Au8Co7AgO16 (P-3m1) | r²SCAN+U | bulk modulus B: 186 GPa
Sc4Mg23 (F-43m), interstitial H | r²SCAN (remark: in a cell of 27 atoms) | binding energy for single-H insertion: 0.96 eV | lattice volume expansion due to a single hydrogen interstitial: 1.6 Å³
AlLa4N3 (P4/nmm) | r²SCAN | decomposition energy ΔE_d (compound minus competing phases): 28 meV atom⁻¹ | electronic density of states at the Fermi level N(E_F): 0.35 per eV per atom
TaSe3 (P2_1/m) | optB86b-vdW | average surface energy of the equilibrium crystal shape: 0.38 J m⁻² | fraction of the Wulff shape covered by the predominant {hkl} family: 40 % | particle flatness (Wulff model): 1.77 | elongation of the equilibrium crystal shape: 2.52 | Wadell sphericity of the Wulff polyhedron: 0.74 | nanoparticle formation energy (size 5 nm): -0.594 eV atom⁻¹
Sr4GeS2 (I41/amd), (112) surface | r²SCAN | E_surf: 0.66 J m⁻²
Zn3Se2S (P3m1) | r²SCAN+rVV10 | shear modulus of elasticity: 31 GPa | Young's modulus E: 82 GPa
Ir3Co3Ta2 (Im-3m) | r²SCAN | total magnetic moment per atom: 0.33 Bohr magnetons per atom
Ir3Ta2Ti3O(11-22) surface (P6_3/mcm) | PBEsol | E_surf: 2.34 J m⁻²
Al7Ga5Mo16B16 (Cmm2) | r²SCAN | mass per unit volume: 7.47 g/cm3 | decomposition energy ΔE_d (compound minus competing phases): 24 meV atom⁻¹ | cohesive energy per atom: 5.61 eV atom⁻¹ | electronic density of states at the Fermi level N(E_F): 0.25 per eV per atom
Hf4Ca3SrO12 (R3c) | r²SCAN | mass per unit volume: 7.01 g/cm3 | decomposition energy ΔE_d (compound minus competing phases): 24 meV atom⁻¹ | cohesive energy per atom: 7.01 eV atom⁻¹
BiB2Se4 (P4/nnc) | the study of doping limits (r²SCAN+rVV10, against HSE06's band edges) | p-type doping limit relative to the valence band maximum: 0.20 eV | n-type Fermi-level pinning position below the conduction band edge: 1.33 eV | higher of the two doping limits, each measured into the gap from its band edge: 1.33 eV
TaTi3FeO10 (Imma) | HSE06 | theoretical bandgap: 1.63 eV